At the hybrid DFT (HSE06) level, trigonal ordered Mg₀.₅Zn₀.₅S₀.₇₅Se₀.₂₅ (#156) shows a theoretical band gap of 3.0 eV.
At the hybrid DFT (HSE06) level, tetragonal CaMgSi₂Al (#119) shows a theoretical band gap of 0.0 eV.
At the DFT (r2SCAN) level, Sr2Ge (Fm-3m) (-0.5% uniaxial strain along [111]) shows an a of 7.643 Å, a density of 3.688 g/cm3, a mean nearest-neighbour distance of 3.298 Å, a shortest Ge–neighbor distance in the first coordination shell of 3.298 Å, a distance from germanium to the furthest atom in its first coordination sphere of 3.313 Å and a strain averaged over the two transverse directions of 0.141 %.
According to hybrid DFT (HSE06), CaSn2S3 (I4/mmm) has a volume of 24 A^3/atom.
At the HSE12 level, WSe3 (Pbcm) shows a theoretical band gap of 0.7 eV.
At the DFT (r2SCAN) level, monoclinic AlGaNSb (#9) shows a density of 5.370 g/cm3, a mean nearest-neighbour distance of 2.134 Å, an a of 7.508 Å, a cell parameter along the b axis of 7.498 Å, a lattice parameter c of 6.283 Å and a cell angle beta (conventional cell) of 125.6 degrees.
At the vdW-DF-cx level, triclinic ordered CuHgScTe₀.₅S₂.₅ (#1) shows a theoretical minimum direct energy gap of 0.619 eV.
At the DFT (PBEsol) level, tetragonal ordered Sr₁.₅Ca₀.₅Cu (#123) shows a heat of formation of 0.1 eV atom⁻¹.
At the r2SCAN+rVV10 level, ZrTiSi2 (Pmn21) shows a volume of 16 A^3/atom.
According to DFT (PBEsol), trigonal BaRbSbCl₆ (#149) has an elastic stiffness c13 of 7.96 GPa, an elastic stiffness c33 of 8.70 GPa, an elastic stiffness c44 of 4.97 GPa, a polycrystalline Poisson's ratio ν (Hill average) of 0.334, a polycrystalline longitudinal elastic wave velocity v_l of 2.427 km/s and a transverse acoustic velocity v_T in polycrystalline form of 1.211 km/s.
At the DFT (PBEsol) level, orthorhombic Al₂InB₂N₅ (#44) shows a theoretical band gap of 2.1 eV.
According to DFT (r2SCAN), rhombohedral Sn₆Cu₃NiCo₂ (#148) (at 16 GPa) has a softest optical mode frequency at q = 0 (negative if unstable) of 81.99 cm-1.